At the HSE level, Hf₂ON₂ (I4̄2d, tetragonal) shows a theoretical E_gap of 2.71 eV.
At the r²SCAN level, ScMgAg (I4mm, tetragonal) shows a mean atomic volume of 20.6 Å3/atom.
At the r2SCAN+rVV10 fit to orders level, diamminenickel(II) chloride (Ni(NH₃)₂Cl₂) (Cm, monoclinic) (transition: Néel) shows a mean-field Néel temperature T_N from energy mapping of 381 K, a Weiss temperature θ from a fit to spin-configuration energies of -388 K, a magnon bandwidth W from a fit to the energies of magnetic configurations of 99 meV and a magnon velocity from energy mapping of 64.1 km s⁻¹.
At the r2SCAN+U level, iron(III) oxide (Fe₂O₃) (P1̄, triclinic) shows a maximum local magnetic moment of 3.99 μB, a μ0M of 0.00 T and a FM stabilisation energy against the most favourable competing order of -194 meV per magnetic atom. Experimentally, Fe2O3 (hematite, R-3c) has an ordered moment of 4.9 μB (for Fe, bulk). Experimentally, Fe2O3 (γ (maghemite)) has a saturation magnetisation of 0.547 T.
At the r2SCAN+rVV10 level, AuScF₈ (C2/m, monoclinic) shows a magnetic moment of 0.00 μB per atom.
According to HSE, Zn₄InP (F4̄3m, cubic) has a theoretical minimum direct band gap of 2.74 eV, a volumetric mass density of 1.88 g cm⁻³ and a signed distance to the hull of all other phases (positive above) of 405 meV per atom.
According to r²SCAN, antimony selenoiodide (SbSeI) (Pnma, orthorhombic) (gap: HSE06, wavelength: 589, thickness: 500) has a theoretical Kane energy parameter of the lowest vertical band-to-band transition of 0.61 eV.
According to r²SCAN, KAgPdF₆ (P312, trigonal) has a volumetric mass density of 3.91 g cm⁻³, a signed distance to the hull of all other phases (positive above) of 38 meV per atom and a cohesive energy of the solid of 3.30 eV atom⁻¹.